Q: What does GGA-PBEsol give for ZrHfPbSrO6 (R3m) (remark: doubtful: the cell and its end members may not have kept one structure)?
A: The excess enthalpy over a mechanical mixture of R3m Pb2HfZrO6 and R3m Sr2HfZrO6 is 2.924 meV/atom.